ordered Sn0.5Ge0.2Si0.3 (R3m, rhombohedral) / r²SCAN / lattice constant a 4.268 Å / lattice constant c 53.12 Å / density 4.892 g/cm³ / mean distance to the nearest neighbour 2.587 Å
PTaO4 (Cm, monoclinic) / r2SCAN+D3(BJ)-ATM / calculated smallest direct gap 2.555 eV
SrPt2Zn3 (P6/mmm, hexagonal), +2.25% shear strain between [11-20] and [1-100] / rev-vdW-DF2 / density of states within about 0.2 eV of the Fermi level 0.353 states/eV per atom
ZrGaInAl (Pmmm, orthorhombic) / PET-MAD-S 1.6 (machine-learned potential) (remark: doubtful: it relaxed to a cell whose proportions differ from the given one's by over 8%; without LO-TO splitting) / highest zone-center phonon frequency 281 cm⁻¹
Nb3W2Al (P4/mmm, tetragonal), on the lattice of V3W2Al / PBEsol / density of states within about 0.2 eV of the Fermi level 0.583 states/eV per atom / Drude plasma energy (mean over directions) 5.041 eV / Drude plasma energy (in the basal plane) 5.016 eV / Drude plasma energy (along c) 5.093 eV / resistivity times mean free path, ρλ (mean over directions) 10.05 10⁻¹⁶ Ω m² / resistivity times mean free path, ρλ (in the basal plane) 10.39 10⁻¹⁶ Ω m²
Al4N3P (P3m1, trigonal) / MACE-MPA-0 (machine-learned potential) / volume 12.8 Å³ per atom
Cs4AuCuAs2 (C2/m, monoclinic) / PBEsol / lowest optical phonon at the zone centre (negative if imaginary) 35.63 cm⁻¹
HgSnCl6 (R-3) / PBEsol / lowest optical phonon at the zone centre (negative if imaginary) 42.17 cm⁻¹ / mean electronic relative permittivity 4.766 / long-wavelength refractive index (mean over directions) 2.183